DFT results

r2SCAN + SOC gives HfTiMnRu in F-43m a spin contribution to the magnetization of 0.13 T.
r2SCAN + SOC predicts that CuCr4TiSe8 in F-43m has a spin contribution to the magnetization of 0.52 T.
r2SCAN + SOC predicts that ScCo4Ag in F-43m has a spin contribution to the magnetization of 0.91 T.
r2SCAN + SOC gives Mo4Fe2C in Fd-3m a spin contribution to the magnetization of 0.53 T.
r2SCAN + SOC predicts that TiVCoAl in F-43m has a spin contribution to the magnetization of 0.64 T.
r2SCAN + SOC predicts that ZrFe4Ag in F-43m, No. 216 has a spin contribution to the magnetization of 1.22 T.
r2SCAN + SOC predicts that Ca2GdBiO6 in R3, No. 146 has a spin contribution to the magnetization of 0.56 T.
r2SCAN + SOC predicts that FeNi2Cu in Pmmm, No. 47 has a spin contribution to the magnetization of 1.11 T.
r2SCAN + SOC predicts that MgMn4S8 in R-3m, No. 166 has a spin contribution to the magnetization of 0.19 T.
r2SCAN + SOC predicts that inverse Heusler Fe2RhSi has a spin contribution to the magnetization of 1.23 T.
r2SCAN + SOC predicts that FeCoNiGa in F-43m, No. 216 has a spin contribution to the magnetization of 1.34 T.
r2SCAN + SOC predicts that MgTaMoO6 in P42nm, No. 102 has a spin contribution to the magnetization of 0.12 T.